Calculated properties

Formula, Space group, Case, Theory, Remark, Result, experiment
Cu2Sr2O5, Pna21, -, r2SCAN+U+rVV10, -, volume 14 A^3/atom, -
Tl2BaO2, R-3m, -, DFT-HSE06, -, computed electronic band gap 2.2 eV, -
Ta5Ge3, I4/mcm, -, DFT-r2SCAN, -, compression modulus 210 GPa, -
mercurous tungstate, C2/c, -, r2SCAN+U, -, ΔHf -1.4 eV atom⁻¹, Hg2WO4 (phase not stated): formation enthalpy -958 kJ/mol (298 K)
Cu2PdTi2, P4/nmm, (110) facet, DFT-r2SCAN, -, work function Φ 4.5 eV, -
silicon monoselenide, Cmc21, "scheme: MBD, parts: layers", HSE06+MBD (on r2SCAN+rVV10's structures), -, exfoliation energy from HSE06 with many-body dispersion 11.7 meV/Å², -
BaV10O15, Cmce, -, r2SCAN+U, -, compression modulus 174 GPa, -
Zn2AsI, I-42d, -, DFT-HSE06, -, computed minimum vertical gap between the valence and conduction bands 2.24 eV, -
BiLa3O6, P21/m, -, DFT-r2SCAN, the crystal is unstable, O2 release energy 4.12 eV per molecule, -
Co2ErB2, I4/mmm, "(001) facet, spin-restricted", DFT-r2SCAN, -, work function Φ 2.0 eV, -
hexagonal GST-147, P-3m1, (10-13) facet, r2SCAN+rVV10, -, surface energy σ 0.4 J m⁻², -
TeSe2, C2, -, r2SCAN+rVV10, -, magnetic moment per atom 0.0 μB per atom, -